DFT results

clean TiN(100), reaction CoCp(CO)2 → Co(CO)2* + C5H5* (CoCp(CO)2 = dicarbonyl(cyclopentadienyl)cobalt), cell footprint 1.16 nm² by RPBE//r2SCAN+rVV10 (remark: r2SCAN+rVV10 missed its lab check on barriers; a higher saddle may lie on the way; a lower path may exist; the adsorbed molecule has a nearly broken bond; the saddle may be that of another motion) → activation barrier (from the adsorbed state) 1.31 eV